DFT results

| crystal | symmetry | system | theory | remark | result |
|---|---|---|---|---|---|
| monoclinic FeLaMg | C2/m, No. 12 | pressure: 2 GPa | DFT-PBEsol | - | D(E) averaged from about 0.2 eV below to about 0.2 eV above EF 0.978 states/eV per atom |
| V2Pb | I4/mmm | on the lattice of V2Sn | vdW-DF-C09 | - | D(E) averaged from about 0.2 eV below to about 0.2 eV above EF 0.655 states/eV per atom; mean Fermi speed 3.064 10⁵ m/s |
| AgHgF5 | C2/m | on the lattice of CuHgF5 | DFT-PBEsol | - | D(E) averaged from about 0.2 eV below to about 0.2 eV above EF 0.514 states/eV per atom |
| CrCo | Pnma | at 20 GPa | WC | - | D(E) averaged from about 0.2 eV below to about 0.2 eV above EF 1.071 states/eV per atom |
| tetragonal TaZn8 | I4/mmm, No. 139 | - | DFT-PBEsol | - | D(E) averaged from about 0.2 eV below to about 0.2 eV above EF 0.290 states/eV per atom |
| In3Al2P5 | C2/m | -1.2% biaxial strain in the (001) plane | DFT (LDA) | - | D(E) averaged from about 0.2 eV below to about 0.2 eV above EF 0.440 states/eV per atom |
| Hf5ZrN2 | C2 | - | DFT-r2SCAN | - | D(E) averaged from about 0.2 eV below to about 0.2 eV above EF 0.638 states/eV per atom |
| tetragonal Ag4Sc5Sn | P4/mmm, No. 123 | - | DFT-HSE06 | doubtful: the average over energy may be far from the value at the Fermi level itself, and can even change the other way | D(E) averaged from about 0.2 eV below to about 0.2 eV above EF 0.558 states/eV per atom |
| trigonal S4Sn3Te2 | P-3m1, No. 164 | - | TPSS | - | D(E) averaged from about 0.2 eV below to about 0.2 eV above EF 0.282 states/eV per atom |
| tetragonal MoWZr2 | P4mm, No. 99 | - | SCAN | - | D(E) averaged from about 0.2 eV below to about 0.2 eV above EF 0.970 states/eV per atom; mean Fermi speed 3.658 10⁵ m/s |
| In2PSb | P-4m2 | at 3 GPa | vdW-DF3-opt2 | - | D(E) averaged from about 0.2 eV below to about 0.2 eV above EF 0.393 states/eV per atom; mean Fermi speed 9.787 10⁵ m/s |
| tetragonal LiPt5 | P4/mmm, No. 123 | keeping the Pt5Cu lattice | DFT-HSE06 | - | D(E) averaged from about 0.2 eV below to about 0.2 eV above EF 0.859 states/eV per atom; modulus of rigidity (Hill average) 52.67 GPa; Young's modulus E in the Hill approximation 139.7 GPa; second-order elastic constant C11 280.6 GPa; second-order elastic constant C12 100.1 GPa; second-order elastic constant C13 109.4 GPa |